First-principles data

- tetragonal Hf4AlGa intermetallic (P4/mcc, no. 124): PET-MAD-S 1.6 (machine-learned potential) bulk modulus 94 GPa
- GaSBr, sheet: vdW-DF-cx electron affinity 4.84 eV
- orthorhombic calcium zinc fluoride Ca2ZnF6 (Immm, no. 71): HSE06@PBE calculated band gap 7.56 eV
- orthorhombic silver gold antimonide Ag5Au3Sb4 (Pmm2, no. 25): DFT (LDA) volume 19.4 Å³/atom
- NaMnAs (P4/nmm), +1.2% biaxial strain in the (110) plane: DFT-PBEsol (remark: doubtful: the gap is so narrow that the bands may be inverted) hole mass (harmonic mean over directions) 0.365 m_e
- tetragonal LaMnAsBi (I4/mmm, no. 139): DFT-r2SCAN (remark: doubtful: it includes the strain energy of another functional's geometry) energy of formation -0.81 eV/atom
- Mg2STe (P3m1), -1% biaxial strain in the (0001) plane: DFT-PBEsol volume 27.3 Å³/atom
- Pt3SSe5 (P3m1), -1.5% biaxial strain in the (0001) plane: PBE+D3(BJ) strain normal to the (0001) plane 2.344 %
- tetragonal TaTiNb2Cu4 intermetallic (P4mm, no. 99): DFT-PBEsol density of states within about 0.2 eV of the Fermi level 0.796 states/eV per atom
- gallium telluride GaTe, ultrathin sheet, biaxial in-plane strain ε = +2%: PET-MAD-S 1.6 (machine-learned potential) energy relative to the unstrained cell 6.495 meV/atom, mean in-plane stress, positive in tension 1.377 N/m
- cubic BaTiO3 (Pm-3m), +1.5% uniaxial strain along [110], other dimensions held: vdW-DF-C09 mean electron mass 0.56 m_e; vs experimental value: unstrained BaTiO3 (P4mm): electron mass 6.5 m_e
- hexagonal platinum antimonide PtSb (P63/mmc, no. 194), wurtzite input cell: DFT (LDA) calculated band gap 0.00 eV; vs experimental value: PtSb (B8_1, P63/mmc): band gap 0 eV (a metal, no gap)
- rhombohedral indium gallium aluminum oxide InGaAl2O6 (R3, no. 146): DFT-PBE (remark: doubtful: it includes the strain energy of another functional's geometry) energy of formation -2.27 eV/atom
- rhombohedral Ge2TeSe (R3m, no. 160), biaxial ε_∥ = -1%, (0001) plane: DFT-r2SCAN calculated band gap 0.32 eV
- monoclinic scandium indium aluminum nitride Sc2InAlN4 (P2/m, no. 10), biaxial ε_∥ = -1.5%, (001) plane: DFT (LDA) (remark: doubtful) mean electronic relative permittivity 8.401, long-wavelength refractive index (mean over directions) 2.898
- monoclinic GaAl3B2P6 (Cm, no. 8), biaxial ε_∥ = -1.5%, (100) plane: DFT-PBE mean electron mass 0.33 m_e
- orthorhombic zirconium titanium nitride ZrTiN (Cmmm, no. 65), -2% uniaxial deformation along [010]: DFT (LDA) density of states within about 0.2 eV of the Fermi level 0.541 states/eV per atom
- orthorhombic CsNO (Amm2, no. 38): DFT (LDA) (remark: without LO-TO splitting) top optical phonon 1487 cm-1
- monoclinic lanthanum lutetium oxide LaLuO3 (C2/m, no. 12), +2% [100] uniaxial strain, lateral dimensions fixed: DFT-PBEsol calculated band gap 3.74 eV; vs experimental value: unstrained LaLuO3 (perovskite, Pnma): optical gap 5.6 eV
- trigonal Mo2SeTe3 (P3m1, no. 156): HSE03 calculated smallest direct gap 0.611 eV
- SnSi2Ge3 (C222), +2% biaxial strain in the (001) plane, other dimensions held: GLLB-SC calculated band gap 0.51 eV
- cubic Gd6Ir7Al16 intermetallic (Fm-3m, no. 225): PBE+U net moment 1.51 μB/atom
- 1T-SnSSe: PET-OMat-S+D3(BJ) (machine-learned potential) volume 24.3 Å³/atom
- monoclinic GeSi5N8 (Pm, no. 6): PBE0@PBE calculated band gap 6.17 eV